At the B3LYP-D4/C-PCM with no outer waters level, aqueous [Ir(NH3)(H2O)5]³⁺ (octahedral, singlet) shows a distance from the most positive H to its bonded O atom of 0.976 angstrom, a ZPE of 448.5 kJ mol⁻¹ and a coordination number of iridium of 6.
At the r2SCAN+rVV10 level, an O atom (in Cl2HOZr; bonded to H and Zr; donating an H bond to O) of the adsorbed product of the step O-ZrCl3* + H2O → O-ZrCl2(OH)* + HCl (earlier: ZrCl4 binds at O-H and loses Cl as HCl) on hydroxylated α-cristobalite SiO$_2$(101) (single silanols, 4.9 OH/nm²) (at a coverage of 0.61/nm²) (remark: the product may have lower forms) shows a bond length d(O-H) of 0.97 angstrom, a bond length d(O-Zr) of 1.92 angstrom, a r(H···O) as hydrogen-bond donor of 1.95 angstrom and a vertical position with respect to the top non-H surface atom prior to adsorption of 1.6 angstrom.